DFT results

Crystal & Case & Method & Remark & Result \\
\hline
an adlayer of iPr-dad on Al/Co-terminated CoAl(110) & 1.6 nm² cell, iPr-dad: 1,4-diisopropyl-1,4-diazabutadiene & r²SCAN+rVV10//rev-vdW-DF2 & not checked against measurements; a forced packing, past saturation; the energy of spin polarization is rev-vdW-DF2's; the slab's lower magnetic state isn't used & average adsorption energy per adsorbate at a coverage of 2.5 nm⁻² (negative if bound) -2.25 eV \\
CO overlayer on RhAl(110) with both Al and Rh exposed & slab area 1.01 × 10⁻¹⁴ cm² per cell & r²SCAN+rVV10//rev-vdW-DF2 & not checked against measurements & average adsorption energy per adsorbate at a coverage of 1.0 nm⁻² (negative if bound) -2.06 eV; average adsorption energy per adsorbate at a coverage of 4.0 nm⁻² (negative if bound) -2.04 eV; average adsorption energy per adsorbate at a coverage of 5.9 nm⁻² (negative if bound) -1.91 eV; average adsorption energy per adsorbate at a coverage of 7.9 nm⁻² (negative if bound) -1.74 eV; average adsorption energy per adsorbate at a coverage of 9.9 nm⁻² (negative if bound) -1.48 eV; average adsorption energy per adsorbate at a coverage of 11.9 nm⁻² (negative if bound) -1.31 eV \\
Si-terminated IrSi(011) bearing a PF3 adlayer (axes b < a < c) & slab area 1.57 × 10⁻¹⁴ cm² per cell & r²SCAN+rVV10//rev-vdW-DF2 & not checked against measurements & average adsorption energy per adsorbate at a coverage of 0.6 nm⁻² (negative if bound) -1.70 eV; average adsorption energy per adsorbate at a coverage of 1.3 nm⁻² (negative if bound) -1.69 eV; average adsorption energy per adsorbate at a coverage of 1.9 nm⁻² (negative if bound) -1.68 eV; average adsorption energy per adsorbate at a coverage of 2.5 nm⁻² (negative if bound) -1.69 eV; average adsorption energy per adsorbate at a coverage of 3.2 nm⁻² (negative if bound) -1.61 eV; average adsorption energy per adsorbate at a coverage of 3.8 nm⁻² (negative if bound) -1.57 eV \\
NO overlayer on ZrSi2(021) (Si termination, c < a < b) & slab area 0.92 × 10⁻¹⁴ cm² per cell & RPBE//rev-vdW-DF2 & not checked against measurements; the surface itself rearranges; at best metastable in rev-vdW-DF2 & average adsorption energy per adsorbate at a coverage of 2.2 nm⁻² (negative if bound) -1.88 eV; average adsorption energy per adsorbate at a coverage of 7.6 nm⁻² (negative if bound) -1.63 eV; average adsorption energy per adsorbate at a coverage of 10.9 nm⁻² (negative if bound) -1.41 eV \\
CO* on Ni(111) & slab area 0.85 × 10⁻¹⁴ cm² per cell & rev-vdW-DF2 & not checked against measurements; lies above a mixture of thinner and denser layers in rev-vdW-DF2 & average adsorption energy per adsorbate at a coverage of 10.6 nm⁻² (negative if bound) -1.85 eV \\
Si-terminated TiSi(210) (unit cell with b < c < a) with an adsorbed layer of NH3 & slab area 0.97 × 10⁻¹⁴ cm² per cell & r²SCAN+rVV10//rev-vdW-DF2 & not checked against measurements & average adsorption energy per adsorbate at a coverage of 1.0 nm⁻² (negative if bound) -1.30 eV; average adsorption energy per adsorbate at a coverage of 2.1 nm⁻² (negative if bound) -1.21 eV; average adsorption energy per adsorbate at a coverage of 3.1 nm⁻² (negative if bound) -1.14 eV; average adsorption energy per adsorbate at a coverage of 4.1 nm⁻² (negative if bound) -1.08 eV; average adsorption energy per adsorbate at a coverage of 5.1 nm⁻² (negative if bound) -0.89 eV; average adsorption energy per adsorbate at a coverage of 6.2 nm⁻² (negative if bound) -0.76 eV \\
PF3 overlayer on tetragonal MoSi2(112) with Si termination & slab area 1.24 × 10⁻¹⁴ cm² per cell & RPBE//rev-vdW-DF2 & not checked against measurements; the surface itself rearranges & average adsorption energy per adsorbate at a coverage of 4.8 nm⁻² (negative if bound) 0.29 eV \\
NO on γ-phase TiAl(110) with Al termination & slab area 1.37 × 10⁻¹⁴ cm² per cell & RPBE//rev-vdW-DF2 & not checked against measurements & average adsorption energy per adsorbate at a coverage of 0.7 nm⁻² (negative if bound) -2.85 eV; average adsorption energy per adsorbate at a coverage of 2.9 nm⁻² (negative if bound) -2.64 eV \\
overlayer of CO on Si-terminated TaSi2(10-12) & slab area 1.53 × 10⁻¹⁴ cm² per cell & optB88-vdW//rev-vdW-DF2 & not checked against measurements & average adsorption energy per adsorbate at a coverage of 0.7 nm⁻² (negative if bound) -1.38 eV; average adsorption energy per adsorbate at a coverage of 2.0 nm⁻² (negative if bound) -1.36 eV; average adsorption energy per adsorbate at a coverage of 3.9 nm⁻² (negative if bound) -1.31 eV; average adsorption energy per adsorbate at a coverage of 5.9 nm⁻² (negative if bound) -1.21 eV; average adsorption energy per adsorbate at a coverage of 9.8 nm⁻² (negative if bound) -0.87 eV; average adsorption energy per adsorbate at a coverage of 13.1 nm⁻² (negative if bound) -0.70 eV \\
PF3 overlayer on IrAl(110) with both Al and Ir exposed & slab area 1.02 × 10⁻¹⁴ cm² per cell & optB88-vdW//rev-vdW-DF2 & not checked against measurements & average adsorption energy per adsorbate at a coverage of 1.0 nm⁻² (negative if bound) -1.92 eV; average adsorption energy per adsorbate at a coverage of 2.0 nm⁻² (negative if bound) -1.95 eV; average adsorption energy per adsorbate at a coverage of 2.9 nm⁻² (negative if bound) -1.91 eV; average adsorption energy per adsorbate at a coverage of 3.9 nm⁻² (negative if bound) -1.90 eV; average adsorption energy per adsorbate at a coverage of 4.9 nm⁻² (negative if bound) -1.67 eV; average adsorption energy per adsorbate at a coverage of 5.9 nm⁻² (negative if bound) -1.39 eV \\
an adlayer of NH3 on Ni/Si-terminated NiSi(111) & 1.16 nm² cell & optB88-vdW//rev-vdW-DF2 & not checked against measurements; at best metastable in rev-vdW-DF2 & average adsorption energy per adsorbate at a coverage of 3.5 nm⁻² (negative if bound) -0.72 eV; average adsorption energy per adsorbate at a coverage of 4.3 nm⁻² (negative if bound) -0.58 eV; average adsorption energy per adsorbate at a coverage of 5.2 nm⁻² (negative if bound) -0.46 eV \\
an adlayer of dmbd on Al-terminated RuAl(100) & 1.07 nm² cell, dmbd: 2,3-dimethylbutadiene & RPBE//rev-vdW-DF2 & not checked against measurements; a forced packing, past saturation & average adsorption energy per adsorbate at a coverage of 3.7 nm⁻² (negative if bound) 0.51 eV; average adsorption energy per adsorbate at a coverage of 4.7 nm⁻² (negative if bound) 1.25 eV \\